DFT results

1. gaseous RhF⁺, quartet, cation of: rhodium monofluoride: ωB97X-D3(BJ) zero-point energy 0.043 eV, harmonic wavenumber 690 cm-1
2. gaseous InCl3(AsH3)⁻, doublet, in loosely held pieces, anion of: (arsine)trichloroindium: ωB97X-D3(BJ) zero-point energy 0.715 eV, lowest harmonic wavenumber 20 cm-1, highest harmonic wavenumber 2318 cm-1